rhombohedral cobalt manganese rhodium sulfide (Co₈MnRh₁₅S₃₂) (R3̄m) by DFT-r2SCAN -> density 5.42 g/cm³, energy above competing phases 6 meV/atom, cohesive energy 4.50 eV/atom
orthorhombic rubidium lanthanum fluoride (RbLaF₄) (Pnma) by DFT-r2SCAN -> density 4.96 g/cm³, energy above competing phases -27 meV/atom, cohesive energy 5.37 eV/atom
tetragonal Rb₈Na intermetallic (I4/mmm) by r2SCAN+rVV10 -> density 1.54 g/cm³, energy above competing phases 9 meV/atom, cohesive energy 0.85 eV/atom, states at Fermi level 0.65 per eV per atom
Hf2Mo3Si4 (Pnma) by DFT-r2SCAN -> density 9.09 g/cm³, energy above competing phases -34 meV/atom, cohesive energy 6.05 eV/atom, states at Fermi level 0.48 per eV per atom
Ba7PbLa16Cu4Pt4O40 (P1) by r2SCAN+U -> density 7.52 g/cm³, energy above competing phases 15 meV/atom
rhombohedral hafnium titanium nitride (HfTiN₂) (R3̄m) by DFT-PBEsol -> density 10.15 g/cm³, energy above competing phases 37 meV/atom, states at Fermi level 0.39 per eV per atom
cubic ErCu₄Au intermetallic (F4̄3m) by DFT-r2SCAN -> density 11.86 g/cm³, energy above competing phases -31 meV/atom, states at Fermi level 0.54 per eV per atom
Ta11RuSi24 (C2) by DFT-PBEsol -> density 9.01 g/cm³, energy above competing phases 19 meV/atom, states at Fermi level 0.25 per eV per atom
rhombohedral titanium molybdenum carbide (Ti₄MoC₅) (R3̄m) by revTPSS -> density 5.73 g/cm³, states at Fermi level 0.23 per eV per atom
triclinic ErNaP₂S₆ (P1̄) by DFT-r2SCAN -> density 3.30 g/cm³, energy above competing phases -29 meV/atom
monoclinic scandium oxide (Sc₅O₇) (C2/m) by r2SCAN+rVV10 -> density 4.30 g/cm³, energy above competing phases 44 meV/atom, cohesive energy 7.18 eV/atom, states at Fermi level 0.11 per eV per atom
triclinic Mo₈CdCa₇Ba₈F₅₆ (P1) by r2SCAN+U -> density 4.58 g/cm³, energy above competing phases 27 meV/atom
tetragonal SrPd₂Zn₂ intermetallic (I4/mmm) by DFT-r2SCAN -> density 7.20 g/cm³, energy above competing phases 50 meV/atom, cohesive energy 3.15 eV/atom, states at Fermi level 0.30 per eV per atom
rhombohedral nickel technetium oxide (NiTc₃O₈) (R3̄m) by r2SCAN+U+rVV10 -> density 5.76 g/cm³, energy above competing phases 245 meV/atom, states at Fermi level 0.38 per eV per atom
orthorhombic TaCu₃Te₂Se₂ (Cmm2) by r2SCAN+rVV10 -> density 6.81 g/cm³, energy above competing phases 2 meV/atom, cohesive energy 4.32 eV/atom
tetragonal sodium silver chloride (Na₄AgCl₅) (I4/m) by r2SCAN+rVV10 -> density 2.93 g/cm³, energy above competing phases 5 meV/atom, cohesive energy 3.27 eV/atom